{"formula": "Ti₃ZnN", "sg": "P6₃/mmc, hexagonal", "case": "(101̄0) slab, 14.7 Å thick layer", "xc": "PET-OMAD-S (machine-learned potential)", "surface energy [J/m2]": 1.7}
{"formula": "Zr₄Pt₂Pd₂Al₃Ga", "sg": "Imm2, orthorhombic", "xc": "r2SCAN", "mean distance from Al to its 11 nearest neighbours [Å]": 2.877}
{"formula": "Hf3MnN", "sg": "Cmcm", "xc": "SevenNet-0 (machine-learned potential)", "remark": "doubtful: it relaxed to a cell whose proportions differ from the given one's by over 8%", "shear modulus (Hill average) [GPa]": 37.54, "Young's modulus (Hill average) [GPa]": 102.3, "Poisson's ratio (Hill average)": 0.363, "longitudinal speed of sound in a polycrystal [km/s]": 3.706, "transverse speed of sound in a polycrystal [km/s]": 1.719, "elastic Debye temperature [K]": 229.7}
{"formula": "Na₃Sr₃P₂Sb", "sg": "P6̄2m, hexagonal", "xc": "TASK", "calculated band gap [eV]": 2.2}
{"formula": "Ge₁₀Sn₃SiC₂", "sg": "Cm, monoclinic", "xc": "r2SCAN", "density of states within about 0.4 eV of the Fermi level [states/eV per atom]": 0.130, "energy of mixing from Ge5Si2C and Ge5Sn2C in the Cmm2 structure [meV/atom]": 17.12}
{"formula": "CrSeI", "sg": "P2₁/m, monoclinic", "case": "2D sheet, layer count 1", "xc": "LDA", "magnetic moment [μB/atom]": 1.0}
{"formula": "Pt₃Sn₂", "sg": "Cmcm, orthorhombic", "case": "neutral Pt monovacancy (V_Pt) (9-fold site), Pt-rich environment, 30 atoms per supercell", "xc": "PBEsol", "formation energy [eV]": 0.9}
{"formula": "Rb₂MgCl₂I₂", "sg": "I4/mmm, tetragonal", "case": "(100) slab, 10.2 Å thick layer", "xc": "mBEEF", "electron affinity [eV]": 1.9}